Within DFT-HSE06, a sheet of Na2ReBr6 (sodium hexabromorhenate) is found to have a net moment of 0.33 μB per atom.
A Ge(As) center in rhombohedral InAlAsBi [No. 160] (1/7 substitution) was studied in DFT-r2SCAN, where its substitution energy equals 1.28 eV.
A (111) film of Cu (copper) (thickness of about 8 Å, with substitution of the outermost Cu by Al) was studied in DFT (LDA), where its density of states within about 0.2 eV of the Fermi level equals 0.314 states/eV per atom.
Within RPBE+D3+SOC, orthorhombic CsLaSi4 [No. 20] is found to have a calculated band gap of 0.00 eV.
Within DFT-r2SCAN, a (010) slab of orthorhombic ZrTi7N4 [No. 38] (t_film = 3.5 Å) is found to have a surface energy of 2.43 J/m².
A Ga(Zn) center in cubic MnZn [No. 221] (6.25% Ga-doped) was studied in DFT-PBEsol, where its density of states within about 0.4 eV of the Fermi level equals 0.597 states/eV per atom, its spin polarisation near the Fermi level equals -41.69 %, its net spin moment of the cell equals 43.86 μB and its largest spin moment on one atom equals 2.749 μB.
Within DFT-PBEsol, a V(Si)^{0} center (site 1 of 4) in monoclinic Hf2ZrTiSi4 [No. 6] (supercell of 32 atoms) is found to have a density of states within about 0.4 eV of the Fermi level of 0.462 states/eV per atom.
An As(C) center in rhombohedral In2CTe [No. 160] (1/7 substitution) was studied in WC (remark: doubtful: it includes the strain energy of another functional's geometry), where its substitution energy equals -2.76 eV.